Formula  Method  Remark  Thermochemical threshold at 0 K [eV]
reaction TiF2(NH2)(g) + e⁻ → TiF(NH2)⁺(g) + F(g) + 2e⁻  r2SCAN-D4//ωB97X-D3(BJ)  not checked against measurements  13.61
gas-phase ion-pair formation e⁻ + ZnH(NMe2) → ZnH⁺ + NMe2⁻ + e⁻  r2SCAN-D4//ωB97X-D3(BJ)  not checked against measurements  10.45